First-principles data

r²SCAN+U predicts that a (110) slab of LiMn2O4 [C2/m] (outermost layer Mn, subsurface Li and, on the other side, outermost layer Li, subsurface 3 O) has a mean surface excess energy per unit area of 1.14 J m⁻², a lowest empty surface level below the bottom of the conduction band of 0.19 eV and a mean tensile surface stress averaged over in-plane directions of 0.8 N/m. r²SCAN with HSE06 band edges predicts that an indium atom occupying a zinc lattice site (In_Zn) in ZnPdF6 [R-3] (remark: further charges may be stable) has an unpaired electron number in the q = +1 state of 0.00 and an unpaired electron number in the q = 0 state of 1. r²SCAN+U gives a (10-1) slab of Ba2MnV2O8(OH) [P21/m] (outermost layer 2 O (out of BaO2), subsurface Ba (out of BaO2) and 2 V) an isotropic part of the surface stress tensor (positive for tension) of 0.6 N/m. r²SCAN with HSE06 band edges gives a native oxygen interstitial (O_i) in H-LaBO3 [P21/m] (in the growth that favours it most) (remark: further charges may be stable) a formation energy in the +2 charge state with the Fermi level at the valence band maximum of 1.81 eV, a formation energy in the +1 charge state with the Fermi level at the valence band maximum of 1.77 eV, a formation energy in the 0 charge state with the Fermi level at the valence band maximum of 2.37 eV, a formation energy in the -1 charge state with the Fermi level at the valence band maximum of 4.30 eV and a formation energy in the -2 charge state with the Fermi level at the valence band maximum of 6.08 eV. r2SCAN predicts that a random alloy of B0.923Ga0.077P [F-43m] has an E_mix of 67.0 meV per atom, a ΔH_mix/[x(1 − x)] of 1.888 eV per shared site, a crystal density of 3.14 g/cc and a relative volume deviation from Vegard's law of 0.1 %. r2SCAN predicts that a (100) slab of Sr3Mg4In4 [Immm] (outermost layer Sr3Mg4In4, subsurface Sr3Mg4In4) has a surface energy γ of 0.8 J m⁻². r2SCAN predicts that the (010) surface of Y4Rh3Zn [Pmmm] (ending in Y2Rh2 over Y2RhZn and, on the other side, ending in Y2RhZn over Y2Rh2) has a mean surface excess energy per unit area of 1.25 J m⁻² and a mean tensile surface stress averaged over in-plane directions of 1.5 N/m. r²SCAN+rVV10 with HSE06 band edges gives a cobalt atom occupying a vanadium lattice site (Co_V) in orthorhombic V2O5 [Pmmn] (in the growth that favours it most) (remark: further charges may be stable) a formation energy in the +4 charge state with the Fermi level at the valence band maximum of -2.54 eV, a formation energy in the +3 charge state with the Fermi level at the valence band maximum of -1.88 eV, a formation energy in the +2 charge state with the Fermi level at the valence band maximum of -0.53 eV, a formation energy in the +1 charge state with the Fermi level at the valence band maximum of 1.32 eV, a formation energy in the 0 charge state with the Fermi level at the valence band maximum of 2.78 eV and a formation energy in the -1 charge state with the Fermi level at the valence band maximum of 4.87 eV. HSE06 gives a magnesium–magnesium defect pair (Mg_C–Mg_C) in cubic diamond (C) (remark: Mg_C–Mg_C(+2) is lower with its parts further apart; Mg_C–Mg_C(+2) may not be converged; a lower state of Mg_C–Mg_C(+2) may be missing) a pairing energy (p-type limit, E_F = E_v, energy cost of separating the pair) of 3.10 eV. r2SCAN predicts that a (0001) slab of BiScWO6 [P-31c] (outermost layer half a layer of Bi, subsurface 3 O) has an isotropic part of the surface stress tensor (positive for tension) of -1.0 N/m. HSE06 gives the (110) surface of Zn2GaO2N [Cmc21] (ending in ZnO over ZnO, from the bulk band edges) a CBM depth below vacuum of 4.0 eV. HSE06 gives a neodymium atom occupying a cadmium lattice site (Nd_Cd) in Ag2CdZn3Ga2S8 [P1] (remark: 4f levels left out) a charge-state transition level (+1/0) referenced to the VBM of 2.63 eV and a charge-state transition level (+1/0) under the CBM of 0.04 eV.